Q: What does GGA-PBE give for Zn₂SnGeO₆ in R3, No. 146 (biaxial ε_∥ = -3%, (101̄0) plane)?
A: The energy relative to the unstrained cell is 19.88 meV/atom and the mean in-plane stress, positive in tension is -9.890 GPa.

Task: estimate the CHGNet 0.3.0 (machine-learned potential) result for In₂PSb in R3m, No. 160 (+1.5% [0001] uniaxial strain, lateral dimensions fixed).
Answer: energy relative to the unstrained cell 1.517 meV/atom and uniaxial stress, positive in tension 0.999 GPa

Task: estimate the r²SCAN result for Cd₃Se₂Te in Cmc2₁, No. 36 (uniaxially strained by -3.6% along [100]).
Answer: energy relative to the unstrained cell 5.427 meV/atom and uniaxial stress, positive in tension -1.576 GPa

Task: estimate the GGA-PBEsol result for Sr₂HfTiO₆ in P4/mmm, No. 123 (uniaxially strained by -1.2% along [001]).
Answer: energy relative to the unstrained cell 2.052 meV/atom and uniaxial stress, positive in tension -4.151 GPa

Q: What does DFT-LDA give for Ga₂AlP₃ in Imm2, No. 44 (strained +6.75% in shear between [001] and [100])?
A: The energy relative to the unstrained cell is 18.84 meV/atom and the shear stress is 4.471 GPa.

Q: What does GGA-PBEsol give for Fe₃NiB₂ in Fmm2, No. 42 (-3% [001] uniaxial strain, lateral dimensions fixed) (remark: doubtful)?
A: The energy relative to the unstrained cell is 11.83 meV/atom.

Task: estimate the MACE-MPA-0 (machine-learned potential) result for Zn₂SiGeN₄ in Pc, No. 7 (biaxial ε_∥ = -1%, (001) plane).
Answer: energy relative to the unstrained cell 2.430 meV/atom and mean in-plane stress, positive in tension -3.478 GPa

Q: What does Stillinger-Weber (force field) give for CdZnS2 in P-4m2 (-1.5% biaxial strain in the (001) plane)?
A: The energy relative to the unstrained cell is 4.000 meV/atom and the mean in-plane stress, positive in tension is -1.932 GPa.